Simulation summary

formula	theory	Ta-N bond length in the transition state (breaking bond) [angstrom]	magnitude of the imaginary frequency at the transition state in the rigid-slab approximation [1/cm]	net Bader charge of the adsorbate at the transition state [e]	zero-point energy contribution to the forward activation barrier [eV]
reaction Ta((CH3)3CN)(HN(CH3)2)(N(CH3)2)N* → Ta((CH3)3CN)(N(CH3)2)N* + HN(CH3)2* on N-terminated ε-TaN(10-11)	rev-vdW-DF2	3.95	106	-0.68	-0.09